Simulation summary

Crystal	Space group	Case	Functional	Formation energy [eV/atom]
CdNi2F9	P3	-	r2SCAN+U	-1.84
YCaKSe₃	P2₁/m	-	r2SCAN+rVV10	-2.12
NbTe₂Br₆	P1̄	-	r2SCAN+rVV10	-0.71
CuAgRb₂F₆	Fm3̄m	-	HSE06	-2.08
CaHf(BO3)2	R-3c	-	PBE	-2.94
NbRhBa₂O₆	Fm3̄m	-	r2SCAN	-2.67
VK₄Br₆	Im3̄m	-	r2SCAN+U+rVV10	-1.72
half-Heusler MgLiP	-	-	r2SCAN	-0.90
Bi₂Tl₃O₄Br₃	P4/mmm	-	r2SCAN+rVV10	-1.12
BeCN₂	I4̄m2	-	r2SCAN	-0.54
Co₂TlSbO₆	P312	-	r2SCAN	-1.33
BaSrBiFeO6	F-43m	-	r2SCAN+U	-2.16
RbB₆ (rubidium hexaboride)	Pm3̄m	-	r2SCAN	-0.01
PtCo₄	P6₃/mmc	-	r2SCAN	0.01
AgCsCl₃	I4/mmm	NSP calculation	HSEsol	-1.18
Rb₃VO₄ (rubidium orthovanadate)	I4̄2m	-	r2SCAN+rVV10	-2.32